Calculated properties

HSE06 + Boltzmann transport with a constant mean free path run on LaRh₃Si₂ [P6/mmm], r2SCAN structure (remark: not checked against measurements) finished: transverse orbital magnetoresistance Δρ/ρ at Bλ = 100 T nm (averaged over three axes) = 0.94 %, transverse orbital magnetoresistance Δρ/ρ at Bλ = 1000 T nm (averaged over three axes) = 23 %, longitudinal orbital magnetoresistance Δρ/ρ at Bℓ = 100 T nm, averaged over three axes = 0.49 %, longitudinal orbital magnetoresistance Δρ/ρ at Bℓ = 1000 T nm, averaged over three axes = 11 %
transition-state theory on optB88-vdW//r2SCAN+rVV10 (no better than guessing on published processes) run on clean TiN(100) vs. a-SiO₂ with 4.1 OH/nm², initial uptake of WCl5 after the inhibitor acetylacetone (enol) (100 Pa; a full layer wherever it stays), precursor at 10 Pa (remark: r2SCAN+rVV10 missed its lab check on sticking probabilities; first steps on ideal surfaces, not a film's selectivity; one patch of a glass that a learned potential made; the limits are for a further step that takes 1 s or no time; the slab has a lower form; this approach missed its lab check on selectivity) finished: lower end of the estimated range of log10 of the TiN(100) versus SiO₂ uptake-rate ratio at 250 °C = -12.8, lower end of the estimated range of log10 of the TiN(100) versus SiO₂ uptake-rate ratio at 400 °C = -11.3, lower end of the estimated range of log10 of the TiN(100) versus SiO₂ uptake-rate ratio at 550 °C = -11.1, upper limit of lg(R_TiN(100)/R_SiO₂) at T = 250 °C = 0.1, upper limit of lg(R_TiN(100)/R_SiO₂) at T = 400 °C = -7.3, upper limit of lg(R_TiN(100)/R_SiO₂) at T = 550 °C = -6.5
r2SCAN-D4/SMD//B3LYP-D4 run on aqueous oxidation of the Si-Si bond of SiH2-SiH2 in the ring SiH2(SiH2)3 (a cluster model of amorphous silicon) by HO2⁻, 3 further explicit waters, etchant at 1 mol/L, multistep oxidation (remark: this method missed its lab check; the change with temperature is unreliable) finished: log10 of the per-bond transition state theory rate in s⁻¹ at 80 °C in 1 M etchant = 8.0
PBE0-D3(BJ)//ωB97X-D3(BJ) run on the gas-phase dissociative ionization e⁻ + C2H3F → CH2=CF⁺ + H + 2 e⁻, parent molecule: fluoroethylene finished: thermochemical threshold E_th(0 K) = 13.44 eV
RPBE//rev-vdW-DF2 run on dissociation of adsorbed HCOOH into adsorbed CHOH and O on Ru(0001) with 1.3 preadsorbed ethylbenzene molecules per nm², 1.59 nm² cell, PhEt: ethylbenzene (remark: an adsorbed state may be short-lived) finished: reverse E_a relative to isolated adsorbed products = 0.94 eV
r2SCAN-D4//ωB97X-D3(BJ) run on gas-phase dissociation SbH2(NEtMe) → SbH(NEtMe) + H (remark: not checked against measurements) finished: bond dissociation energy (BDE) at 0 K = 2.53 eV
scalar-relativistic r2SCAN run on boron–titanium neutral-atom pair in isolation, lowest electronic state found, spin-unrestricted finished: expectation value of the S² operator with the atoms 1.4 Å apart = 0.75, expectation value of the S² operator with the atoms 1.5 Å apart = 0.76, expectation value of the S² operator with the atoms 1.6 Å apart = 0.77
ωB97M(2)//PBE0-D3(BJ) run on gas-phase reaction InCp3 + H2O → InCp2(OH) + CpH (remark: not checked against measurements; the saddle lies below the separated products; the barrier from the reactants' complex may be much higher) finished: enthalpy of activation at 298 K (one step, relative to separated reactants) = 18.5 kJ/mol
LAK on r2SCAN geometries run on non-crystalline In-Ga oxide of metal composition In:Ga = 3:1, O atom (bonded to 3 In; 3.14 Å from the defect) at an O vacancy holding two H (charge +2; as one H on metal and a hydroxyl; the missing O was bonded to 1 In and 2 Ga; nearest metals Ga at 1.7 Å, Ga at 2.2 Å, In at 2.4 Å, In at 3.2 Å and Ga at 3.4 Å) (remark: such values missed their lab check; a learned potential made the glass; includes a lasting rearrangement of the glass) finished: ¹⁷O quadrupolar coupling constant C_Q = 5.60 MHz
BEEF-vdW on rev-vdW-DF2 geometries run on OH/NH-terminated β-Si₃N₄(0001) (6.0 and 6.0 nm⁻², respectively), ordered monolayer of the aminosilane C16H37NSi (O-H* + R-SiMe2(NMe2) → O-SiMe2R* + HNMe2, R = dodecyl), 2 molecules per nm², 1 per cell (remark: not checked against measurements) finished: per-molecule reaction energy ΔE_r (from the uncoated surface and gaseous reactant, ΔE_r < 0 favorable) = -1.57 eV
HSE06 run on tungstenite (WS₂) [P6₃/mmc], W-site Ir finished: nearest-neighbour Ir–S distance, charge state +1 = 2.33 Å, Δr(Ir) from the lattice site, q = +1 = 0.28 Å, nearest-neighbour Ir–S distance, charge state 0 = 2.28 Å, Δr(Ir) from the lattice site, q = 0 = 0.51 Å, nearest-neighbour Ir–S distance, charge state -1 = 2.29 Å, Δr(Ir) from the lattice site, q = -1 = 0.58 Å
RPBE run on diffusion of the Co self-interstitial along the coincidence interface of Si-terminated CoSi2(111) with Si-terminated 3C-SiC(111), matched at 9:13 surface cells, rotated by 13.9°, SiC strained by 1.5% and 1.5% (remark: the same calculation in r2SCAN missed its lab check; an idealized interface; not relaxed in its magnetic state) finished: energy of the defect at the boundary minus that of the same defect in bulk CoSi₂ = 0.11 eV